HfTa2NbC4 (R3m, #160) was studied in DFT (PBEsol), where its density of states within about 0.2 eV of the Fermi level equals 0.291 states/eV per atom, its shear modulus (Hill average) equals 221.9 GPa, its Young's modulus (Hill average) equals 538.7 GPa, its elastic constant C11 equals 596.0 GPa, its elastic constant C12 equals 154.4 GPa and its elastic constant C13 equals 191.4 GPa.

Within optPBE-vdW, Hf4NbC2N3 (I4mm, #107) is found to have a density of states within about 0.2 eV of the Fermi level of 0.329 states/eV per atom.

Within PET-MAD-S 1.6+D3(BJ) (machine-learned potential), InGa3BP5 (R3m, #160) is found to have a volume of 19 Å³ per atom.

Ga4Al3P7 (I-4m2, #119) was studied in N12, where its energy of formation equals -0.5 eV per atom.